{"formula": "Se₈TaW₃", "sg": "Imm2", "case": "+1% axial strain in the [100] direction", "xc": "GFN1-xTB (tight binding)", "volume [Å^3/atom]": 18.7}
{"formula": "AgAu2Sn", "sg": "Cmc21", "xc": "SevenNet-0 (machine-learned potential)", "remark": "doubtful: it relaxed to a cell whose proportions differ from the given one's by over 8%", "volume [Å^3/atom]": 20.6}
{"formula": "WRhCoCu", "sg": "F-43m", "xc": "HSE", "N(E) within ~0.2 eV of EF [states/eV per atom]": 0.455, "DOS spin polarization near EF [%]": 74.83}
{"formula": "ordered Ga₀.₅Al₀.₅As₀.₇₅Sb₀.₂₅", "sg": "R3m", "xc": "GFN1-xTB (tight binding)", "arithmetic mean of the Voigt and Reuss shear moduli [GPa]": 23.58, "Hill-averaged Young's modulus [GPa]": 62.65, "c11 [GPa]": 95.55, "c12 [GPa]": 46.43, "c13 [GPa]": 37.99, "c33 [GPa]": 112.0}
{"formula": "CdPb₆Se₈Sn", "sg": "P2/m", "xc": "PET-OMAD-S (machine-learned potential)", "E_f [eV atom⁻¹]": -0.51}
{"formula": "IrNiPtSi₃", "sg": "Pmm2", "xc": "GGA-PBEsol", "ρ [g/cm³]": 10.49, "average nearest-neighbor distance [Å]": 2.370, "a-axis length [Å]": 3.075, "unit cell dimension b [Å]": 4.062, "lattice parameter c [Å]": 6.718, "mean bond length between the Ir site and its 8 nearest neighbours [Å]": 2.571}
{"formula": "Ca4TaNbO9", "sg": "P3c1", "xc": "r²SCAN", "ρ [g/cm³]": 4.726, "average nearest-neighbor distance [Å]": 2.057, "a-axis length [Å]": 5.640, "lattice parameter c [Å]": 14.75, "avg. 1NN shell distance (Ca site) [Å]": 2.356}
{"formula": "cinnabar CdTe", "case": "shear strain of +2.4% between the [112̄0] and [0001] directions", "lab value": "unstrained CdTe (F-43m): band gap = 1.47 eV (300 K)", "xc": "HSE12s", "calculated Eg [eV]": 1.12}
{"formula": "BrC₇F₄N", "sg": "Pna2₁", "case": "at 2 GPa", "xc": "LDA", "hole effective mass (harmonic mean over directions) [m0]": 2.454}
{"formula": "CuCo2GaTe4", "sg": "I-42m", "xc": "rSCAN", "remark": "not the ground state; doubtful", "N(E) within ~0.2 eV of EF [states/eV per atom]": 0.799}
{"formula": "Ta4InGa", "sg": "C2/m", "xc": "GGA-PBEsol", "volume [Å^3/atom]": 17.7}
{"formula": "D019 SnV₃", "xc": "GGA-PBEsol", "N(E) within ~0.2 eV of EF [states/eV per atom]": 1.363}